First-principles data

Bi2MgS4 (C2/m, monoclinic) by r²SCAN -> electron effective mass along the b axis 0.21 m0, effective electron mass at 2° to the c direction 0.52 m0, conduction-band effective mass 2° off the bc-plane normal 1.2 m0
K3TlPu2S6 (C2/m, monoclinic) by r2SCAN+rVV10 -> me* at 3° from a 5.6 m0, electron effective mass along the b axis 25 m0
Cd4GeS6 (Cc) by r²SCAN -> me* (9° from [10−1]) 0.22 m0, effective electron mass m*e (⊥ to that direction) 0.24 m0
K2GaB5O10·4H2O (C222_1, orthorhombic) by r²SCAN -> electron effective mass along the b axis 0.56 m0, effective mass of electrons along the crystallographic a axis 0.58 m0, c-axis electron effective mass 0.62 m0
SrPuN2 (R-3m) by r²SCAN -> electron effective mass in the ab plane 1.1 m0, c-axis electron effective mass 0.50 m0
YbRe2O8 (P-3m1, trigonal) by r2SCAN+rVV10 -> electron effective mass in the ab plane 1.1 m0, c-axis electron effective mass 2.5 m0
Cs2TiSeS2 (Cmcm, orthorhombic) by r2SCAN+rVV10 -> c-axis electron effective mass 0.38 m0, electron effective mass along the b axis 18 m0, effective mass of electrons along the crystallographic a axis 24 m0
FrCeS2 (R-3m, rhombohedral) by r2SCAN+rVV10 -> electron effective mass in the ab plane 0.66 m0, c-axis electron effective mass 0.70 m0
NaCmMo2O8 (I-4) by r²SCAN -> electron effective mass in the ab plane 1.6 m0, c-axis electron effective mass 26 m0
HgHfS2 (P3m1, trigonal) by r2SCAN+rVV10 -> electron effective mass in the ab plane 0.43 m0, c-axis electron effective mass 0.53 m0
columbite-type NiNb2O6 by r2SCAN+U -> effective mass of electrons along the crystallographic a axis 1.8 m0, electron effective mass along the b axis 3.3 m0, c-axis electron effective mass 3.5 m0
ordered Cs0.5K0.5Au2P (I-4m2, tetragonal) by r2SCAN+rVV10 -> electron effective mass in the ab plane 0.15 m0, c-axis electron effective mass 3.0 m0
HgInAlTe2Se2 (P1) by r2SCAN+rVV10 -> me* (9° from [1−11]) 0.13 m0, me* at 21° from a 0.15 m0, me* (24° from [111]) 0.22 m0
SrHF (Pnma) by r²SCAN -> effective mass of electrons along the crystallographic a axis 0.77 m0, c-axis electron effective mass 1.3 m0, electron effective mass along the b axis 1.4 m0
Na3MoO4F (Pnma, orthorhombic) by r²SCAN -> effective mass of electrons along the crystallographic a axis 3.8 m0, electron effective mass along the b axis 7.0 m0
Cs2Na2NpS4 (C2/m, monoclinic) by r2SCAN+rVV10 -> electron effective mass along the b axis 3.2 m0, electron effective mass me* at 19° from the (001) normal 32 m0
Na3Li3ZnF8 (R-3m, rhombohedral) by r²SCAN -> electron effective mass in the ab plane 0.65 m0, c-axis electron effective mass 0.63 m0
CaAgW2O8 (P-1, triclinic) by r²SCAN -> effective electron mass at 12° to the c direction 1.3 m0, me* (9° from [1−10]) 10 m0, me* (24° from [110]) 16 m0
TeSe2 (P1) by r2SCAN+rVV10 -> conduction-band effective mass 21° off the ac-plane normal 0.15 m0, me* (16° from [01−1]) 0.21 m0, conduction-band effective mass 8° off the bc-plane normal 0.33 m0
YMgInS4 (Imma, orthorhombic) by r²SCAN -> effective mass of electrons along the crystallographic a axis 0.21 m0, c-axis electron effective mass 0.23 m0, electron effective mass along the b axis 0.25 m0
MgAlF5 (P2_12_12_1, orthorhombic) by r²SCAN -> electron effective mass along the b axis 0.54 m0, c-axis electron effective mass 0.54 m0, effective mass of electrons along the crystallographic a axis 0.55 m0
Li3Mg2NpO6 (C2/m, monoclinic) by r²SCAN -> me* at 3° from a 5.6 m0, electron effective mass along the b axis 7.0 m0
HgTl2Te (R-3m, rhombohedral) by r2SCAN+rVV10 -> electron effective mass in the ab plane 0.11 m0, c-axis electron effective mass 0.25 m0
Sm4Mo4O11 (Pbam) by r2SCAN+U -> c-axis electron effective mass 6.5 m0, electron effective mass along the b axis 44 m0
YAlSe3 (Pm, monoclinic) by r2SCAN+rVV10 -> electron effective mass along the b axis 0.28 m0, me* at 13° from a 2.1 m0, electron effective mass me* at 13° from the (001) normal 6.3 m0
Fr2NiVS4 (Fddd, orthorhombic) by r2SCAN+rVV10 -> c-axis electron effective mass 16 m0, effective mass of electrons along the crystallographic a axis 17 m0, electron effective mass along the b axis 25 m0
Rb2Pt(OH)6 (R-3, rhombohedral) by r²SCAN -> electron effective mass in the ab plane 1.3 m0, c-axis electron effective mass 0.96 m0
SrPbGeO4 (P2_12_12_1, orthorhombic) by r²SCAN -> effective mass of electrons along the crystallographic a axis 0.85 m0, c-axis electron effective mass 1.6 m0, electron effective mass along the b axis 2.5 m0
Rb2NbBr2Cl4 (I4/mmm, tetragonal) by r2SCAN+rVV10 -> electron effective mass in the ab plane 2.7 m0, c-axis electron effective mass 1.5 m0
K2Si4O9 (P-1, triclinic) by r²SCAN -> me* (25° from [1−11]) 0.54 m0, effective electron mass m*e (⊥ to that direction) 0.55 m0
CsThSe2Cl (P2_1/m, monoclinic) by r2SCAN+rVV10 -> electron effective mass along the b axis 0.56 m0, c-axis electron effective mass 0.91 m0
CuCoCrO4 (P4_122, tetragonal) by r2SCAN+U -> electron effective mass in the ab plane 0.73 m0, c-axis electron effective mass 1.6 m0